| Compound | Functional | Remark | Result |
|---|---|---|---|
| M-LiTa3O8 (010)/hexagonal AlN (10-10) interface | r2SCAN+rVV10 | - | work of separation 2.58 J/m²; shortest distance across 1.83 Å; interface dipole -0.330 eV |
| α-Ta (110) contact to orthorhombic Sc2Te3 (001) | r2SCAN+rVV10 with HSE06 band edges | this method failed a lab check: a barrier's change between two metals on one substrate | electron barrier 0.106 eV; hole barrier 0.223 eV |
| cubic MgAl2O4 (110)/trigonal Cs2PtC2 (10-10) interface | r2SCAN+rVV10 | - | work of separation 0.443 J/m²; shortest distance across 2.60 Å; interface dipole 1.85 eV |
| cubic PtSn2 (111) contact to rock-salt CdO (100) | r2SCAN+rVV10 with HSE06 band edges | this method failed a lab check: a barrier's change between two metals on one substrate | electron barrier -0.945 eV; hole barrier 1.82 eV |